Simulation summary

compound, space group, case, method, remark, result
CsTl2NbSe4, I-42m, -, HSE06, -, volume 35.4 Å³ per atom
CaMnFeSi2, I-4m2, -, HSE06, doubtful: the cell isn't fully relaxed, bulk modulus 73 GPa
TiPSe, -, "film, in (001) orientation,, slab thickness of about 12 Å, surface indexed in the ordered cell", HSE06, -, density of states within about 0.2 eV of the Fermi level 0.293 states/eV per atom
Al7TiO12, P1, -, SevenNet-0 (machine-learned potential), -, energy of mixing from Al2O3 and Ti2O3 in the Pbcn structure 20.44 meV/atom
GaCo6MgC2, Fm-3m, "Co_{Mg}^{0} defect, 40-site supercell", optB86b-vdW, -, density of states within about 0.4 eV of the Fermi level 0.940 states/eV per atom; spin polarisation near the Fermi level -22.55 %; largest spin moment on one atom 2.160 μB
In5AgMg4, -, "film, in (110) orientation,, around 9 angstroms thick, outermost indium swapped out for cadmium", r²SCAN, doubtful, density of states within about 0.2 eV of the Fermi level 0.400 states/eV per atom
ZnB2C8N8, -, sheet, HSE06, -, ionization potential 10.82 eV
Pd3Ni2CoTi6, Cmmm, -, HSE12, -, density of states within about 0.4 eV of the Fermi level 0.716 states/eV per atom
AlGaRh2Ta2, Amm2, -, HISS, -, density of states within about 0.4 eV of the Fermi level 0.357 states/eV per atom
Zr2Hf5C3N4, Cm, "O_{N} defect (site 3 of 4), 1 of 12 replaced", PBEsol, -, substitution energy -1.51 eV
TlKO2, R-3m, "Cd_{Tl} defect, 1 of 13 replaced", PBEsol, -, net spin moment of the cell 1 μB; largest spin moment on one atom 0.115 μB
MoW2Nb(110) surface, Fm-3m, slab thickness = 11.2 Å, PBEsol, -, density of states within about 0.2 eV of the Fermi level 0.700 states/eV per atom